| crystal | symmetry | case | method | surface energy [J/m2] |
|---|---|---|---|---|
| Cu2GaBSe4 | I-4 | (101) surface plane | r2SCAN | 0.39 |
| ThPt2Zn4 | P42/mnm | (210) surface | r2SCAN | 1.35 |